| crystal | symmetry | case | functional | remark | result |
|---|---|---|---|---|---|
| LuNi4Cd | F-43m | neutral He interstitial, 24-atom cell | r²SCAN | - | electronic DOS in a window of about ±0.4 eV centered on the Fermi energy 0.752 states/eV per atom |
| CaLa4Se5 | I4/m | - | PBEsol | - | electronic DOS in a window of about ±0.4 eV centered on the Fermi energy 0.511 states/eV per atom |
| VSnS2Se2 | Pm | P_Se (site 1 of 4), dopant: P, 25% | optPBE-vdW | - | electronic DOS in a window of about ±0.4 eV centered on the Fermi energy 0.511 states/eV per atom; spin polarization P close to the Fermi level 63.37 %; net spin magnetization integrated over the cell 2.635 μ_B; maximum atom-resolved spin moment 1.610 μ_B |
| Pt2Ni3 | R-3m | - | PBEsol | - | electronic DOS in a window of about ±0.4 eV centered on the Fermi energy 1.440 states/eV per atom; spin polarization P close to the Fermi level -56.20 %; maximum atom-resolved spin moment 0.769 μ_B |
| AgGaTe2 | R3m | - | LDA | - | electronic DOS in a window of about ±0.4 eV centered on the Fermi energy 0.266 states/eV per atom |
| Ti4InSnC2 | P-6m2 | Ti_In^0, periodic cell with 32 atoms | HISS | - | electronic DOS in a window of about ±0.4 eV centered on the Fermi energy 0.348 states/eV per atom |
| Ta2MoMn | P4/mmm | Nb_Ta, 1 in every 16 substituted | HSE06 | - | electronic DOS in a window of about ±0.4 eV centered on the Fermi energy 0.542 states/eV per atom |
| PdNb2S2Se4 | C2/m | Va_Se^0 (next to 2 Nb and 1 Pd), periodic cell with 27 atoms | r²SCAN | - | electronic DOS in a window of about ±0.4 eV centered on the Fermi energy 0.331 states/eV per atom |
| TaW2 | P6_3/mmc | - | HISS | - | electronic DOS in a window of about ±0.4 eV centered on the Fermi energy 0.483 states/eV per atom |
| CuSn2SeS3 | R-3m | - | r²SCAN | - | electronic DOS in a window of about ±0.4 eV centered on the Fermi energy 0.359 states/eV per atom |
| PtPd2Te6 | P-3m1 | - | r2SCAN+SOC | - | electronic DOS in a window of about ±0.4 eV centered on the Fermi energy 0.447 states/eV per atom |
| Nb3Mo9Al4 | P-4m2 | neutral Mo vacancy (site 3 of 3), 32-atom cell | PBEsol | - | electronic DOS in a window of about ±0.4 eV centered on the Fermi energy 0.685 states/eV per atom |
| Cu7In | Fm-3m | - | r2SCAN+D3(BJ)-ATM | - | electronic DOS in a window of about ±0.4 eV centered on the Fermi energy 0.255 states/eV per atom |
| HfFeB4 | Cmmm | - | r2SCAN+SOC | - | electronic DOS in a window of about ±0.4 eV centered on the Fermi energy 0.308 states/eV per atom |
| MoAl4 | P1 | - | PBEsol | doubtful: it relaxed to a cell whose proportions differ from the given one's by over 8% | electronic DOS in a window of about ±0.4 eV centered on the Fermi energy 0.372 states/eV per atom |
| Ta2V3Co | R-3m | - | MS-B86bl | - | electronic DOS in a window of about ±0.4 eV centered on the Fermi energy 1.068 states/eV per atom |
| SrIn4Ga3 | P4/mmm | Va_Sr^0, periodic cell with 32 atoms | HSE06 | - | electronic DOS in a window of about ±0.4 eV centered on the Fermi energy 0.287 states/eV per atom |
| Ti2MoCu | Fm-3m | Va_Ti^0, periodic cell with 32 atoms | r²SCAN | - | electronic DOS in a window of about ±0.4 eV centered on the Fermi energy 0.753 states/eV per atom |
| MoN | P3m1 | Zn_Mo, 1 in every 18 substituted | HSE06 | - | electronic DOS in a window of about ±0.4 eV centered on the Fermi energy 0.419 states/eV per atom |
| PdCd | P4/mmm | Va_Cd^0, periodic cell with 32 atoms | r²SCAN | - | electronic DOS in a window of about ±0.4 eV centered on the Fermi energy 0.253 states/eV per atom |
| Sc2IrCrO8 | Cmmm | neutral Sc vacancy, 24-atom cell | r2SCAN-L | - | electronic DOS in a window of about ±0.4 eV centered on the Fermi energy 0.385 states/eV per atom; spin polarization P close to the Fermi level -13.23 %; net spin magnetization integrated over the cell 1.03 μ_B; maximum atom-resolved spin moment 1.372 μ_B |
| Cu2SnTe3 | Cm | Se_Te (next to 3 Cu and 1 Sn), 1 in every 15 substituted | mBEEF | - | electronic DOS in a window of about ±0.4 eV centered on the Fermi energy 0.179 states/eV per atom |
| BaLaPt8B2 | P6/mmm | Va_B^0, periodic cell with 36 atoms | HSE06 | - | electronic DOS in a window of about ±0.4 eV centered on the Fermi energy 0.367 states/eV per atom |
| Sr2MgAl7 | P-4m2 | - | HSE06 | - | electronic DOS in a window of about ±0.4 eV centered on the Fermi energy 0.194 states/eV per atom |
| Sn2Ge3C | Cm | Si_Ge (next to 1 Ge and 3 Sn), 1 in every 18 substituted | r2SCAN+SOC | - | electronic DOS in a window of about ±0.4 eV centered on the Fermi energy 0.055 states/eV per atom |
| Ag3Cu3Al | R3m | Pd substituting for Ag (site 3 of 3), 1 in 12 | HSE06 | - | electronic DOS in a window of about ±0.4 eV centered on the Fermi energy 0.230 states/eV per atom |
| Ti2Si3 | Fmmm | - | PBEsol | - | electronic DOS in a window of about ±0.4 eV centered on the Fermi energy 0.352 states/eV per atom |
| Zr6GaBi | Pm-3 | Ge_Ga, 1 in every 4 substituted | r2SCAN+SOC | - | electronic DOS in a window of about ±0.4 eV centered on the Fermi energy 1.163 states/eV per atom |
| Co2AlSi2 | P-3m1 | As substituting for Si, 1 in 18 | HSE06 | - | electronic DOS in a window of about ±0.4 eV centered on the Fermi energy 0.218 states/eV per atom |
| Y3Ru2Au | P4/mmm | Li_Au, 1 in every 4 substituted | r2SCAN+SOC | - | electronic DOS in a window of about ±0.4 eV centered on the Fermi energy 0.505 states/eV per atom |
| Cr3WMo2C6 | P3m1 | - | PBEsol | - | electronic DOS in a window of about ±0.4 eV centered on the Fermi energy 0.295 states/eV per atom; shear modulus (VRH average) 256.5 GPa; Hill-averaged Young's modulus 625.0 GPa; C11 645.3 GPa; C12 209.5 GPa; C13 193.4 GPa |
| TiNiC | P-62m | B_C (next to 3 Ni and 6 Ti), 1 in every 9 substituted | SOGGA | - | electronic DOS in a window of about ±0.4 eV centered on the Fermi energy 0.604 states/eV per atom |